Simulation summary

Crystal	System	Method	Remark	Result
SiClCH3* → CH3* + SiCl* on TiSi2(021) (C49, Si-term., a < c < b)	-	r2SCAN+rVV10//rev-vdW-DF2	the same calculation in rev-vdW-DF2 missed its lab check	activation barrier relative to the adsorbed reactant 1.24 eV
α-BeO	Cl atom occupying an O lattice site	DD-RSH-CAM	-	minimum Cl–Be interatomic distance in charge state +1 1.99 Å; displacement of Cl from the lattice site in charge state +1 0.02 Å; minimum Cl–Be interatomic distance in charge state -1 1.96 Å; displacement of Cl from the lattice site in charge state -1 0.03 Å